Compound  Space group  Case  Theory  Result  expt.
PdHfS₄  P-3m1, trigonal  temperature: 300  Boltzmann equation in r²SCAN+rVV10  mean lattice thermal conductivity at 300 K by the Boltzmann equation in r2SCAN 34.56 W/(m K); lattice thermal conductivity in its worst direction at 300 K by the Boltzmann equation in r2SCAN 1.36 W/(m K); ratio of the lattice thermal conductivity in r2SCAN with dispersion forces at 300 K in the best direction to that in the worst 37.5; mean width of the phonons, as a share of their frequency, in r2SCAN with dispersion forces at 300 K 1.4 %; share of the lattice thermal conductivity that is tunnelling between modes at 300 K by the Boltzmann equation in r2SCAN 0.0 %  -
CsAgCdSe₂  P2₁/c, monoclinic  temperature: 300  Boltzmann equation in r²SCAN+rVV10  mean lattice thermal conductivity at 300 K by the Boltzmann equation in r2SCAN 0.57 W/(m K); lattice thermal conductivity in its worst direction at 300 K by the Boltzmann equation in r2SCAN 0.53 W/(m K); ratio of the best direction's lattice thermal conductivity to the worst's at 300 K by the Boltzmann equation in r2SCAN 1.17; mean width of the phonons, as a share of their frequency, in r2SCAN with dispersion forces at 300 K 5.9 %; share of the lattice thermal conductivity that is tunnelling between modes in r2SCAN with dispersion forces at 300 K 29 %  -
RbI2Br  Pnma  temperature: 300  Boltzmann equation in r²SCAN+rVV10  mean lattice thermal conductivity at 300 K by the Boltzmann equation in r2SCAN 0.33 W/(m K); lattice thermal conductivity in its worst direction at 300 K by the Boltzmann equation in r2SCAN 0.27 W/(m K); ratio of the best direction's lattice thermal conductivity to the worst's at 300 K by the Boltzmann equation in r2SCAN 1.38  -
BaP₃  P2₁/c, monoclinic  -  Boltzmann equation in r²SCAN+rVV10  mean lattice thermal conductivity at 300 K by the Boltzmann equation in r2SCAN 1.84 W/(m K)  -
Rb₂SnAs₂  Ibam, orthorhombic  temperature: 300  Boltzmann equation in r²SCAN+rVV10  mean lattice thermal conductivity at 300 K by the Boltzmann equation in r2SCAN 0.88 W/(m K); lattice thermal conductivity in its worst direction at 300 K by the Boltzmann equation in r2SCAN 0.58 W/(m K); ratio of the best direction's lattice thermal conductivity to the worst's at 300 K by the Boltzmann equation in r2SCAN 2.35  -
RbLa₂PaO₆  P-3m1, trigonal  temperature: 300  Boltzmann equation in r²SCAN  mean lattice thermal conductivity at 300 K by the Boltzmann equation in r2SCAN 4.42 W/(m K)  -
CsIn3Ga2Te8  C2/m  temperature: 300  Boltzmann equation in r²SCAN+rVV10  mean lattice thermal conductivity at 300 K by the Boltzmann equation in r2SCAN 0.66 W/(m K)  -
LiTaS₂  R3m, rhombohedral  temperature: 300  Boltzmann equation in r²SCAN  mean lattice thermal conductivity at 300 K by the Boltzmann equation in r2SCAN 10.19 W/(m K)  -
SrTh₂N₂F₄  I4/mmm, tetragonal  temperature: 300  Boltzmann equation in r²SCAN+rVV10  mean lattice thermal conductivity at 300 K by the Boltzmann equation in r2SCAN 7.62 W/(m K)  -
SrAl2As2  R-3m  temperature: 300, grain: 50  Boltzmann equation in r²SCAN  mean lattice thermal conductivity at 300 K by the Boltzmann equation in r2SCAN 11.29 W/(m K); lattice thermal conductivity in its worst direction at 300 K by the Boltzmann equation in r2SCAN 9.71 W/(m K); ratio of the best direction's lattice thermal conductivity to the worst's at 300 K by the Boltzmann equation in r2SCAN 1.24; mean width of the phonons, as a share of their frequency, at 300 K by the Boltzmann equation in r2SCAN 0.8 %; share of the lattice thermal conductivity that is tunnelling between modes at 300 K by the Boltzmann equation in r2SCAN 1 %; lattice thermal conductivity in r2SCAN at 300 K in grains of 50 nm 6.0 W/(m K)  -
ordered Ta₀.₅Nb₀.₅SCl  Pm, monoclinic  -  Boltzmann equation in r²SCAN+rVV10  mean lattice thermal conductivity at 300 K by the Boltzmann equation in r2SCAN 33.94 W/(m K); lattice thermal conductivity in its worst direction at 300 K by the Boltzmann equation in r2SCAN 2.45 W/(m K); share of the lattice thermal conductivity that is tunnelling between modes at 300 K by the Boltzmann equation in r2SCAN 0.0 %  -
LaAcAl₂O₆  Fm-3m, cubic  temperature: 300, grain: 20  Boltzmann equation in r²SCAN  mean lattice thermal conductivity at 300 K by the Boltzmann equation in r2SCAN 9.37 W/(m K); lattice thermal conductivity in its worst direction at 300 K by the Boltzmann equation in r2SCAN 9.37 W/(m K); ratio of the best direction's lattice thermal conductivity to the worst's at 300 K by the Boltzmann equation in r2SCAN 1.00; mean width of the phonons, as a share of their frequency, at 300 K by the Boltzmann equation in r2SCAN 2.1 %; share of the lattice thermal conductivity that is tunnelling between modes at 300 K by the Boltzmann equation in r2SCAN 7 %; lattice thermal conductivity in r2SCAN at 300 K in grains of 20 nm 6.4 W/(m K)  -
NaZnAs  P4/nmm  temperature: 300  Boltzmann equation in r²SCAN  mean lattice thermal conductivity at 300 K by the Boltzmann equation in r2SCAN 2.63 W/(m K); lattice thermal conductivity in its worst direction at 300 K by the Boltzmann equation in r2SCAN 1.66 W/(m K); ratio of the best direction's lattice thermal conductivity to the worst's at 300 K by the Boltzmann equation in r2SCAN 1.88  -
Si₃P₂  C2/m, monoclinic  temperature: 300  Boltzmann equation in r²SCAN  mean lattice thermal conductivity at 300 K by the Boltzmann equation in r2SCAN 39.35 W/(m K)  -
TaOI2  C2/m  temperature: 300  Boltzmann equation in r²SCAN+rVV10  mean lattice thermal conductivity at 300 K by the Boltzmann equation in r2SCAN 12.67 W/(m K); lattice thermal conductivity in its worst direction at 300 K by the Boltzmann equation in r2SCAN 0.93 W/(m K); ratio of the lattice thermal conductivity in r2SCAN with dispersion forces at 300 K in the best direction to that in the worst 26.6; mean width of the phonons, as a share of their frequency, in r2SCAN with dispersion forces at 300 K 1.0 %; share of the lattice thermal conductivity that is tunnelling between modes at 300 K by the Boltzmann equation in r2SCAN 1 %  -
ordered Hf₀.₅Ti₀.₅Cl₂  Cm, monoclinic  -  Boltzmann equation in r²SCAN+D4  mean lattice thermal conductivity at 300 K by the Boltzmann equation in r2SCAN 18.33 W/(m K); lattice thermal conductivity in its worst direction at 300 K by the Boltzmann equation in r2SCAN 1.16 W/(m K); share of the lattice thermal conductivity that is tunnelling between modes at 300 K by the Boltzmann equation in r2SCAN 0.0 %  -
YF₃  P6₃/m, hexagonal  temperature: 300  Boltzmann equation in r²SCAN  mean lattice thermal conductivity at 300 K by the Boltzmann equation in r2SCAN 7.29 W/(m K)  -
NaAuO2  C2/m  temperature: 300  Boltzmann equation in r²SCAN  mean lattice thermal conductivity at 300 K by the Boltzmann equation in r2SCAN 17.85 W/(m K)  -
RhF₃  R-3c, rhombohedral  -  Boltzmann equation in r²SCAN  mean lattice thermal conductivity at 300 K by the Boltzmann equation in r2SCAN 26.22 W/(m K)  -
LaMoN₃  R3c, rhombohedral  temperature: 300, grain: 50  Boltzmann equation in r²SCAN  mean lattice thermal conductivity at 300 K by the Boltzmann equation in r2SCAN 5.22 W/(m K); lattice thermal conductivity in r2SCAN at 300 K in grains of 50 nm 3.5 W/(m K)  -
SrIr2As2  P3221  temperature: 300, grain: 50  Boltzmann equation in r²SCAN  mean lattice thermal conductivity at 300 K by the Boltzmann equation in r2SCAN 2.79 W/(m K); lattice thermal conductivity in its worst direction at 300 K by the Boltzmann equation in r2SCAN 2.18 W/(m K); ratio of the best direction's lattice thermal conductivity to the worst's at 300 K by the Boltzmann equation in r2SCAN 1.83; mean width of the phonons, as a share of their frequency, at 300 K by the Boltzmann equation in r2SCAN 1.3 %; share of the lattice thermal conductivity that is tunnelling between modes at 300 K by the Boltzmann equation in r2SCAN 4 %; lattice thermal conductivity in r2SCAN at 300 K in grains of 50 nm 1.4 W/(m K)  -
chalcopyrite AgGaS₂  I-42d, tetragonal  temperature: 300  Boltzmann equation in r²SCAN  mean lattice thermal conductivity at 300 K by the Boltzmann equation in r2SCAN 1.05 W/(m K)  thermal conductivity 0.015 W/(cm K) (chalcopyrite)
PdSeO₃  P2₁/m, monoclinic  -  Boltzmann equation in r²SCAN+rVV10  mean lattice thermal conductivity at 300 K by the Boltzmann equation in r2SCAN 8.42 W/(m K); lattice thermal conductivity in its worst direction at 300 K by the Boltzmann equation in r2SCAN 3.30 W/(m K); share of the lattice thermal conductivity that is tunnelling between modes at 300 K by the Boltzmann equation in r2SCAN 1 %  -
PtHf₂Se₄S₂  P3m1, trigonal  -  Boltzmann equation in r²SCAN+D4  mean lattice thermal conductivity at 300 K by the Boltzmann equation in r2SCAN 17.95 W/(m K)  -